1. Ca2CoTeO6 (space group P21/c): PBEsol+DMFT largest lasting moment of a d shell in the paramagnet 2.858 μB, largest instantaneous moment of a d shell 2.884 μB